Formula, System, Functional, Remark, Common logarithm of the reaction rate in s⁻¹ per open site under 1 Torr of reactant gas at 100 °C, Common logarithm of the reaction rate in s⁻¹ per open site under 1 Torr of reactant gas at 200 °C, Common logarithm of the reaction rate in s⁻¹ per open site under 1 Torr of reactant gas at 300 °C, Common logarithm of the reaction rate in s⁻¹ per open site under 1 Torr of reactant gas at 400 °C, "log10 surface reaction rate constant (s⁻¹, from the adsorbed state, 100 °C)", "log10 surface reaction rate constant (s⁻¹, from the adsorbed state, 200 °C)"
α-cristobalite SiO2(101) surface with 4.9 single silanol groups/nm², "reaction O-SiH3* + Me2NNH2 → O-SiH2(NHNMe2)* + H2 (co-reactant's ligand exchange; following O-H* + SiH3(NiPr2) → O-SiH3* + HNiPr2; the grafted Si is bonded to one O of the surface), 1.63 nm² supercell", transition-state theory on r²SCAN+rVV10, this method missed its lab check on barriers, -6.9, -5.7, -4.8, -4.2, -6.4, -2.7